LDA gives Al4CO4 in I-4 an average electron effective mass of 0.36 m_0.

r2SCAN gives the strontium silver indium germanide SrAgIn2Ge in I4mm a formation enthalpy of -0.4 eV per atom.

r2SCAN gives the yttrium zirconium phosphide Y2ZrP3 in Fmmm a D(E) averaged from about 0.4 eV below to about 0.4 eV above EF of 0.267 states/eV per atom.

PBEsol predicts that intermetallic Ag2Cu2InSn in I4mm (on the lattice of Pd2Cu2InSn) has a D(E) averaged from about 0.2 eV below to about 0.2 eV above EF of 0.286 states/eV per atom.

HSE06+D3(BJ) predicts that SiTe2 in Ibam (+0.75% biaxial strain in the (001) plane) has a V/N of 32 Å^3/atom.

r2SCAN predicts that ZrAl2Ge in I4/mmm has a formation enthalpy of -0.5 eV per atom.

optB86b-vdW predicts that the beryllium copper tin telluride BeCu2SnTe4 in I-4 has a formation enthalpy of -0.2 eV per atom.

rVV10 predicts that Sb3AsS2Se4 in Cm (remark: doubtful: the gap is so narrow that the bands may be inverted) has an average electron effective mass of 0.44 m_0.

AM05 gives IrAgCuGa in F-43m (on the lattice of IrPdCuGa) a D(E) averaged from about 0.2 eV below to about 0.2 eV above EF of 0.358 states/eV per atom and an average Fermi velocity of 7.513 10⁵ m/s.

PBEsol gives SrTl2P2 in P63/mmc an incompressibility of 48 GPa.

PET-MAD-S 1.6 (machine-learned potential) predicts that Nb3Ge5As in C2 has an incompressibility of 136 GPa.

HISS gives the zinc sulfide ZnS in P42/mnm a computed band gap of 4.0 eV. Measurements on ZnS (phase not stated) find a band gap of 3.54 eV (298 K).